Computed values

Q: What does r²SCAN+rVV10 give for monoclinic VC10O6N3H8 (space group C2, monoclinic)?
A: The E_f is -0.59 eV per atom.

In the lab, PuNaCs2Cl6 (Fm-3m) shows a formation enthalpy of -2294.2 kJ/mol (single crystal, 298.15 K).
Q: What does r²SCAN+U give for cubic PuNaCs2Cl6 (space group Fm-3m, cubic)?
A: The E_f is -2.37 eV per atom.

Task: estimate the r2SCAN result for cubic GaCuPd2 (space group Fm-3m, cubic).
Answer: E_f -0.48 eV per atom

Task: estimate the r2SCAN result for cubic InIrFeTi (space group F-43m, cubic).
Answer: E_f -0.37 eV per atom

Q: What does r2SCAN give for monoclinic Y6AsP3Se2 (space group C2/m, monoclinic)?
A: The E_f is -2.00 eV per atom.

Q: What does r2SCAN give for Ba3Ca4Sn4 (space group Immm)?
A: The E_f is -0.80 eV per atom.

Task: estimate the r2SCAN result for triclinic Al2Zn2Ag3 (space group P-1, triclinic).
Answer: E_f -0.01 eV per atom

Task: estimate the r2SCAN result for La2Si (space group Pnma).
Answer: E_f -0.59 eV per atom